## Tl3B3S10 in P-1
r²SCAN results
C44: 20.3 GPa
C55: 12.5 GPa
C66: 9.9 GPa
C14: -0.6 GPa
C15: -4.4 GPa
C16: 5.5 GPa

## C4H4N6S4Zn in P2_12_12_1, orthorhombic
HSE results
calculated electronic band gap: 4.1 eV

## BaMgAu2In in I-4m2
r²SCAN results
density of states at the Fermi level with spin-orbit coupling: 0.54 per eV per atom

## CaPd3Ga2 in P6/mmm, hexagonal
r²SCAN results
shear modulus: 57.5 GPa
Young modulus: 148 GPa
Poisson's coefficient ν: 0.29
density: 7.76 g/cm^3
bulk modulus (K): 116 GPa
universal anisotropy index A^U: 0.07

## C10H5ClO3 in P-1, triclinic
r2SCAN+rVV10 results
mean C Bader volume: 9.0 Å3
mean H Bader volume: 5.8 Å3
mean O Bader volume: 16.4 Å3
mean Cl Bader volume: 29.9 Å3

## Ba2Au3InGa4 in P-4m2, tetragonal
r²SCAN results
real part of the dielectric constant at a wavelength of 633 nm: -6.1
Im(ε) at 633 nm: 21

## WO3 in P-42_1m, tetragonal
r2SCAN shifted to the HSE06 gap results
calculated excess of the optical onset over the energy gap: 1.17 eV
absorption threshold for vertical transitions at α = 10 μm⁻¹: 3.81 eV
direct optical absorption coefficient α at λ = 589 nm: 0.00 per μm
ideal solar cell efficiency η (thickness L = 0.5 μm, direct absorption): 1.9 %

## C20H16CoN6O10 in P-1, triclinic
r2SCAN+rVV10 results
nearest-neighbour bond length d(Co–O): 2.03 angstrom